Formula & Space group & Functional & ΔE_valley (VBM, r2SCAN) [meV] \\
\hline
KPbSnH & P3m1 & r²SCAN with spin-orbit coupling & 0.000 \\
K2PtI6 (potassium iodoplatinate) & Fm-3m & r²SCAN with spin-orbit coupling & 0.000 \\
vacancy-ordered double perovskite cesium hexaiodoplatinate & - & r²SCAN with spin-orbit coupling & 0.000 \\
InSeCl (indium selenide chloride) & Cm & r²SCAN with spin-orbit coupling & 37 \\
PbZn11P4I12 & Pm & r²SCAN with spin-orbit coupling & 0.000 \\
B1 barium telluride & - & r²SCAN with spin-orbit coupling & 0.000 \\
Rb3SnBiH2 & R3m & r²SCAN with spin-orbit coupling & 0.000 \\
Tl3AsO4 (thallium(I) arsenate) & P63 & r²SCAN with spin-orbit coupling & 0.000 \\
Cu3GaBr2Cl4 & P31m & r²SCAN with spin-orbit coupling & 0.000 \\
Pb2WO5 & Cc & r²SCAN with spin-orbit coupling & 2 \\
PbBiO2Cl & I4mm & r²SCAN with spin-orbit coupling & 8 \\
K3Pb3Sn2SiH3 & P31m & r²SCAN with spin-orbit coupling & 0.000 \\
CaHfO3 & R3c & r²SCAN with spin-orbit coupling & 0.000 \\
vacancy-ordered double perovskite rubidium hexabromoplatinate & - & r²SCAN with spin-orbit coupling & 0.000 \\